Simulation summary

- ordered Ta0.5Nb0.5W [P4/mmm], substitutional zirconium on the niobium site, substituted fraction x = 1/8: r²SCAN unit cell dimension a 3.231 Å, cell parameter along the c axis 6.473 Å, average distance from the impurity site to the 8 nearest atoms 2.835 Å, change in cell volume per atom 0.603 %